Computed values

Q: What does DFT-HSE06 give for the (11-20) surface of KRhTe2 [R3m] (4.1 Å film)?
A: The calculated band gap is 0.0 eV.

Task: estimate the HISS result for the (010) surface of orthorhombic VCoNi₂Si₅ [Imm2] (7.6 Å thick layer).
Answer: work function 4.7 eV

Q: What does DFT-PBEsol give for cubic Ti₄CoIr₃As₄ [P-43m] (remark: doubtful)?
A: The mean electronic relative permittivity is 19.02 and the long-wavelength refractive index (mean over directions) is 4.361.

Task: estimate the SevenNet-l3i5 (machine-learned potential) result for tetragonal ZrNbGa [P4/nmm] (remark: without LO-TO splitting).
Answer: highest zone-center phonon frequency 221 cm⁻¹

Q: What does r²SCAN+rVV10 give for a neutral phosphorus-on-selenium antisite defect (site 3 of 3) in rhombohedral La₈P₃Se₅ [R-3m] (32-atom supercell, referenced to the pure elements) (remark: doubtful: it includes the strain energy of another functional's geometry)?
A: The formation energy is 0.9 eV.

Q: What does DFT-PBEsol give for lead on the germanium site (site 1 of 3) in trigonal HfCo₆Ge₄Si₂ [P312] (site fraction 1/12) (remark: doubtful: the cells may differ in a second way, such as a distortion that only some of them made, so their differences needn't come from the stated change)?
A: The density of states within about 0.4 eV of the Fermi level is 0.667 states/eV per atom.

Q: What does DFT-r2SCAN give for trigonal Cd₅InHg₂Zn₄S₁₂ [P3m1] (pair in the middle configuration) (remark: doubtful: the reference from which the result counts may be unsound)?
A: The interaction energy of the pair (negative for attraction) is 0.083 eV.

Q: What does DFT-HSE06 give for triclinic ScGeSbTe₄ [P1]?
A: The calculated widest gap near the Fermi level is 0.358 eV and the calculated gap between filled and empty levels is 0.358 eV.

Task: estimate the SevenNet-0 (machine-learned potential) result for bromine on the tellurium site (3-fold site) in rhombohedral Sb₄Te₃ [R-3m] (site fraction 1/12).
Answer: substitution energy -0.6 eV

Q: What does PET-MAD-S 1.6 (machine-learned potential) give for Ag2Sc2CdInAl2 [Cmmm]?
A: The volume is 19 Å³ per atom.

Q: What does DFT-r2SCAN give for the neutral nickel vacancy in tetragonal LiNi₂P₂ [I4/mmm] (25 atoms per supercell)?
A: The density of states within about 0.4 eV of the Fermi level is 0.497 states/eV per atom.

Q: What does rev-vdW-DF2 give for tin on the antimony site in monoclinic Sc₃Sb₂Te [C2/m] (site fraction 1/10) (remark: doubtful: it includes the strain energy of another functional's geometry)?
A: The substitution energy is 0.7 eV.